The (001) surface plane of Au3 V1 (space group P4/nmm) (film thickness 13.3 Å) was studied in r2SCAN+SOC (remark: doubtful: it includes the strain energy of another functional's geometry), where its surface formation energy equals 1.23 J/m^2.
The (11-20) surface plane of Cu2 P2 U1 (space group P-3m1) (film thickness 7.7 Å) was studied in DFT-LDA (remark: doubtful: it includes the strain energy of another functional's geometry), where its surface formation energy equals 1.54 J/m^2.
Within MACE-MPA-0 (machine-learned potential), the (110) surface plane of Cd1 Se1 (space group P42/mnm) (film thickness 7.9 Å) is found to have a surface formation energy of 0.23 J/m^2.
Within r2SCAN meta-GGA, the (110) surface of Co2PtNiAl2 (space group P4mm) (7.9 Å film) is found to have a surface formation energy of 2.04 J/m^2.
Within PET-OMat-S (machine-learned potential), the (110) surface of V3Mn2Fe (space group P4/mmm) (8.0 Å film) is found to have a surface formation energy of 2.78 J/m^2.
Within MACE-MPA-0 (machine-learned potential), the (001) surface plane of N1 O2 Zr6 (space group Pnnm) (film thickness 4.9 Å) is found to have a surface formation energy of 1.52 J/m^2.
Within r2SCAN+SOC, the (100) surface plane of Nb1 Sb1 Zr1 (space group Pnma) (film thickness 14.7 Å) (remark: doubtful: it includes the strain energy of another functional's geometry) is found to have a surface formation energy of 2.20 J/m^2.
The (110) surface plane of H3 Na1 O3 Zn1 (space group P42bc) (film thickness 7.6 Å) was studied in PET-OMAD-S (machine-learned potential), where its surface formation energy equals 0.70 J/m^2.